First-principles data

At the DFT (r2SCAN) level, MnFe3Si [R3m] shows a mean atomic volume of 12 A^3/atom.

At the DFT (r2SCAN) level, Y3Pt6Al5 [Immm] shows a formation energy from the elements of -1.1 eV per atom.

At the DFT (r2SCAN) level, YFe2Be2 [I4/mmm] shows a largest atomic magnetic moment of 2.41 μ_B, a spontaneous magnetization of 0.64 T, a magnitude of the spin polarization at the Fermi level of 32 % and an energy of the lowest non-ferromagnetic order relative to the ferromagnetic state of 19 meV per magnetic atom.

According to DFT (PBE), CeFe4B4 [P4_2/n] has a mean atomic volume of 10 A^3/atom.

According to r2SCAN+rVV10, RbCu3O4 [Cmmm] has a largest atomic magnetic moment of 0.30 μ_B, a spontaneous magnetization of 0.00 T and a magnitude of the spin polarization at the Fermi level of 0.0 %.

According to r2SCAN+U, Mn4O7 [R-3] has a formation energy from the elements of -1.9 eV per atom.

At the r2SCAN+rVV10 level, CsMnSb [P4/nmm] shows a mean atomic volume of 33 A^3/atom.

At the r2SCAN+U level, Sr2FeTcO6 [I4/m] shows a formation energy from the elements of -2.5 eV per atom.

According to DFT (r2SCAN), LiBO2 [Cmc2_1] has a density of 2.17 g/cc, an energy above the lowest-energy combination of other phases of 21 meV atom⁻¹ and an atomization energy per atom of 5.90 eV per atom. Experiment gives LiBO2 (P21/c) a density of 2.18 g/cm³.

According to hybrid DFT (HSE06), CuMn2(HAsO4)2(OH)2 [P21/c] has a computed band gap of 2.6 eV.

At the r2SCAN+rVV10 level, TlCdICl2 [C2/c] shows a density of 5.75 g/cc and an atomization energy per atom of 2.67 eV per atom.

According to G0W0 from r2SCAN, NbSeBr [R3m] (start: r²SCAN) has a smallest direct quasiparticle gap from G0W0 on top of r2SCAN of 0.95 eV and an offset of the smallest direct gap above the band gap in G0W0 starting from r2SCAN of 0.03 eV.

According to r2SCAN+U+rVV10, LiNiO2 [I4_1/amd] has a maximum altermagnetic spin splitting of 0.20 eV, an average AM spin splitting of 0.038 eV and an E(lowest non-altermagnetic order) − E(lowest altermagnetic order) of 5.1 meV per magnetic atom.

According to hybrid DFT (HSE06), AgSbSe2 [R-3m] has a computed minimum direct energy gap of 0.96 eV.

At the r2SCAN+D4 level, AlBr2Cl [P2_1/c] shows a mean atomic volume of 32 A^3/atom.

According to DFT (r2SCAN), Gd2Sc2OsCl4 [C2/c] has a current spin polarization P (maximized over direction) of 0.0 %, a maximum altermagnetic spin splitting of 0.00 eV, an average AM spin splitting of 0.000 eV and an E(lowest non-altermagnetic order) − E(lowest altermagnetic order) of -6.3 meV per magnetic atom.